First-principles data

* trigonal ZnMg₂S₃ (P3m1, no. 156): MACE-MPA-0 (machine-learned potential) bulk modulus 60 GPa